[RPBE//rev-vdW-DF2] HF* → F* + H* on Mo(110) (remark: not checked against measurements): surface reaction energy ΔE, each adsorbate in its own cell = -1.46 eV
[r2SCAN ΔSCF on r2SCAN+rVV10 geometries] α-cristobalite SiO2(101) with 4.9 single silanols per nm², N atom (in C12H31MoN4; bonded to 2 C and Mo; N-C 1.45 to 1.46 Å, N-Mo 1.96 Å) of the adsorbed product of the step O-H* + Mo(NtBu)2(NMe2)2 → O-Mo(NtBu)(NHtBu)(NMe2)2*, coverage 0.61 per nm² (remark: not checked against measurements; the product may have lower forms): core-level N 1s binding-energy shift (relative to N bonded to 2 C and Mo in gaseous Mo(NtBu)2(NMe2)2) = 0.68 eV, initial-state part of the N 1s shift (relative to N bonded to 2 C and Mo in gaseous Mo(NtBu)2(NMe2)2) = 1.44 eV, final-state (screening) part of the N 1s shift (relative to N bonded to 2 C and Mo in gaseous Mo(NtBu)2(NMe2)2) = -0.76 eV
[transition-state theory on PBEsol] Ru/Ru(10-10), single adatom (remark: the same calculation in r2SCAN+rVV10 missed its lab check on barriers; functionals disagree on its spin): Γ_hop per path in the second easiest direction at 25 °C = 1.8e-10 s⁻¹, Γ_hop per path in the second easiest direction at 100 °C = 4.7e-06 s⁻¹, Γ_hop per path in the second easiest direction at 250 °C = 0.52 s⁻¹, Γ_hop per path in the second easiest direction at 400 °C = 320 s⁻¹
[r2SCAN-D4//ωB97X-D3(BJ)] gas-phase ion-pair formation e⁻ + Mg(NH2)(NEt2) → Mg(NEt2)⁺ (rearranged) + NH2⁻ + e⁻ (remark: not checked against measurements): thermochemical threshold at 0 K = 9.46 eV